amorphous InGaZnO₄ quenched at 270 K/ps, Zn atom (bonded to 4 O at 1.94 to 2.08 Å), pristine structure from quench run 2; HSE06 on r2SCAN geometries (remark: such values missed their lab check; a learned potential made the glass); zinc-67 quadrupolar coupling C_Q -18.3 MHz